First-principles data

a-In–Ga–Zn–O with cation ratio In:Ga:Zn = 2:1:2, O atom (bonded to 1 In, 1 Ga and 2 Zn; 3.18 Å from the defect) at two interstitial H from a split H2 (charge 0; as one H on metal and a hydroxyl; the metals nearest to either H are In at 1.9 Å, Zn at 2.4 Å, Zn at 2.4 Å, Zn at 2.5 Å and Zn at 2.5 Å) | r2SCAN (remark: such values missed their lab check; a learned potential made the glass) | ¹⁷O NMR quadrupolar coupling parameter C_Q: 2.48 MHz | asymmetry parameter η of the electric field gradient tensor: 0.62
4H-carborundum, point defect Cl(C), 4H, hex. C site, net charge -1, excl. free-carrier scattering, orientation avg. | HSE06 (partly with r²SCAN force constants) + T-matrix and Boltzmann transport (remark: the same calculation in r2SCAN missed its lab check on dopants that give free carriers; the defect's scattering is probably a little low; from a small supercell, whose images affect the defect strongly) | critical defect concentration for a 10% drop in κL at 300 K: 4.5e+18 cm^-3 | critical defect concentration for a 50% drop in κL at 300 K: 8.7e+19 cm^-3
β-Si3N4(0001) (NH2: 6.0 nm⁻², NH: 6.0 nm⁻²), band of the Si-N stretch of NH2 bonded to Hf and Si (one mode per cell) at the reacting site before the step N-Hf(NH2)(NMe2)2* + NH3 → N-Hf(NH2)2(NMe2)* + HNMe2 (earlier: Hf(NMe2)4 binds at N-H and loses NMe2 as HNMe2, then NH3 replaces the grafted group's NMe2 with NH2, releasing HNMe2), cell area 1.5 nm² | PBEsol (remark: not checked against measurements; rough, from few k-points) | IIR per cell (in-plane, x + y): 7.0 km/mol
cubic boron monoarsenide, point defect Sn(B), energetically preferred configuration in each charge state | HSE06 (remark: not checked against measurements) | E_f(strained) − E_f(unstrained) for q = +1 at EF = E_VBM, hydrostatic ΔV/V0 = -1.5%: 337 meV | E_f(strained) − E_f(unstrained) for q = +1 at EF = E_VBM, hydrostatic ΔV/V0 = +1.5%: -327 meV | change in defect formation energy at -2% biaxial strain in the (001) plane for charge state +1, with the Fermi level at the VBM: 796 meV | change in defect formation energy at +2% biaxial strain in the (001) plane for charge state +1, with the Fermi level at the VBM: -467 meV | strain-induced shift in formation energy for charge state q = +1 with EF at the valence band maximum, uniaxial stress along [110], ε = -1%: 236 meV | strain-induced shift in formation energy for charge state q = +1 with EF at the valence band maximum, uniaxial stress along [110], ε = +1%: -117 meV
amorphous In-Ga oxide (In:Ga = 1:5), O atom (neighbours Ga at 1.87 Å (which has 5 O), Ga at 1.97 Å (4 O), In at 2.03 Å (6 O); 3.56 Å from the defect) at an O vacancy (charge 0; the missing O was bonded to 4 Ga; nearest metals Ga at 1.9 Å, Ga at 1.9 Å, Ga at 2.4 Å, Ga at 2.8 Å and Ga at 3.1 Å), 1 eV broadening, energy scale calibrated to ZnO's measured peak | r²SCAN with a full core hole (remark: not checked against measurements; a learned potential made the glass; includes a lasting rearrangement of the glass) | O K-edge σ_abs at peak 1 of 3: 0.90 Mb | O K-edge XAS intensity at the top of peak 2 of 3 (as a cross section): 0.98 Mb | peak absorption cross section σ_peak at the oxygen K edge (3rd peak out of 3): 0.62 Mb
a-In–Ga–Zn–O with cation ratio In:Ga:Zn = 3:1:1, O atom (bonded to 4 In; 3.35 Å from the defect) at interstitial H (charge -1; as a hydroxyl; nearest metals Zn at 2.6 Å, In at 2.9 Å, In at 2.9 Å, Ga at 3.0 Å and In at 3.1 Å) | LAK on r²SCAN geometries (remark: such values missed their lab check; a learned potential made the glass; it may ionize in a larger cell; metals trap two of the electrons, and in HSE06 such forms are almost never as stable as charge +1) | ¹⁷O NMR quadrupolar coupling parameter C_Q: 2.04 MHz
amorphous Ga-Zn oxide (Ga:Zn = 1:1), O atom (neighbours Ga at 1.85 Å (which has 4 O), Ga at 1.94 Å (4 O), Ga at 2.00 Å (5 O), Zn at 2.13 Å (4 O); 3.28 Å from the defect) at an O vacancy (charge +2; the missing O was bonded to 2 Ga and 1 Zn; nearest metals Ga at 2.7 Å, Ga at 3.2 Å, Ga at 3.3 Å, Zn at 3.4 Å and Ga at 3.5 Å), 1 eV broadening, energy scale calibrated to ZnO's measured peak | r²SCAN with half a core hole (remark: not checked against measurements; a learned potential made the glass; includes a lasting rearrangement of the glass) | O K-edge σ_abs at peak 1 of 4: 1.65 Mb | O K-edge XAS intensity at the top of peak 2 of 4 (as a cross section): 0.93 Mb | peak absorption cross section σ_peak at the oxygen K edge (3rd peak out of 4): 0.85 Mb | O K-edge NEXAFS peak height (absolute cross section, 4th of 4 peaks): 0.82 Mb
cubic yttrium sesquioxide, N(O)-v(O) pair, charge 0, spin 1/2, about C1 symmetry, nucleus: O with 4 Y at 2.23 to 2.30 Å, 2.23 Å from the atom with the most spin | DD-PBE0 on HSE06 geometries | isotropic hyperfine interaction with the oxygen-17 nucleus: -7.74 MHz | anisotropic ¹⁷O hyperfine coupling constant b (A∥ = a + 2b): -1.56 MHz | CQ(¹⁷O): -0.80 MHz | net spin within the atom's Voronoi cell: 0.010 electrons
F on S's site in free-standing monolayer PdS2 (pentagonal) | r²SCAN+rVV10 (remark: such values missed their lab check) | acceptor ionization energy (0/1-): 1.29 eV | (0/1-) level's depth below the conduction band minimum: 0.15 eV | charge-state transition energy E(0/-1) on the absolute vacuum scale: -4.46 eV
gas-phase dissociative electron attachment e⁻ + LaH(OEt)2 → La(OEt)2⁻ + H | B2GP-PLYP-D3(BJ)//ωB97X-D3(BJ) (remark: not checked against measurements) | thermochemical threshold at 0 K: 2.04 eV
monoclinic ZrO2 [P21/c], C on O's site next to Nb on Zr's site, charge 0, spin 1/2, on the O site with 4 Zr at a mean 2.21 Å, about C1 symmetry, nucleus: O with 1 Nb at 2.03 Å and 2 Zr at 2.10 to 2.16 Å, 2.74 Å from the atom with the most spin | HSE06 (remark: this charge is never the stable one) | isotropic hyperfine interaction with the oxygen-17 nucleus: -6.76 MHz | anisotropic ¹⁷O hyperfine coupling constant b (A∥ = a + 2b): -2.84 MHz | CQ(¹⁷O): -1.71 MHz | ηQ: 0.20 | net spin within the atom's Voronoi cell: 0.016 electrons | s-projected spin magnetization within the atom's PAW sphere: 0.001 electrons
amorphous InGaZnO4 slab bearing 6.9 OH per square nanometer of surface, band of the O-H stretch of OH bonded to Ga and Si (one mode per cell) at the reacting site after the step O-SiH2(NHtBu)* + H2O → O-SiH2(OH)* + tBuNH2 (earlier: SiH2(NHtBu)2 binds at O-H and loses NHtBu as tBuNH2), cell area 1.2 nm² | rev-vdW-DF2 (remark: not checked against measurements; one small patch, and a learned potential made the glass; the product may have lower forms) | surface-normal component of the infrared intensity per cell: 29 km/mol
wurtzite aluminium nitride, point defect Hf(Al), charge -1, spin 1, about Cs symmetry, nucleus: Al with 4 N at 1.81 to 1.90 Å, 3.24 Å from the atom with the most spin, mean of 2 alike | HSE06 (remark: the ground state is unsure; the isotropic part lacks core polarization) | aluminum-27 A-tensor principal value closest to zero: 36.3 MHz | aluminum-27 A-tensor principal value ranked second by magnitude: 36.6 MHz | principal ²⁷Al hyperfine coupling of largest magnitude: 41.4 MHz
InAs [F-43m], in shear on (110) along [001], other stresses relaxed | PBEsol | shear stress based on instantaneous area at a shear strain γ of 21%: 6.87 GPa | shear stress based on instantaneous area at a shear strain γ of 24.5%: 7.67 GPa | shear stress based on instantaneous area at a shear strain γ of 25.7%: 7.80 GPa | shear stress based on instantaneous area at a shear strain γ of 26.2%: 7.82 GPa | shear stress based on instantaneous area at a shear strain γ of 26.7%: 7.73 GPa
gaseous Cu(nacnac)(CNMe), name: (N,N'-dimethyl-2,4-pentanediiminato)(methyl isocyanide)copper | B2GP-PLYP-D3(BJ)//ωB97X-D3(BJ) (remark: not checked against measurements; the ion is at best metastable) | anion vertical detachment energy: 0.35 eV
the aqueous half-reaction [Cu(C2H3O2)3(H2O)2]⁻ + e⁻ ⇌ [Cu(C2H3O2)3]²⁻ + 2 H2O, ligand, in any protonation state: acetate | r²SCAN-D4/SMD//B3LYP-D4 with no outer waters and a literature proton hydration energy (remark: the same calculation in ωB97M-V/SMD missed its lab check; the method's mean absolute error on like measurements is 0.26 V) | E°_red (vs. SHE): -0.58 V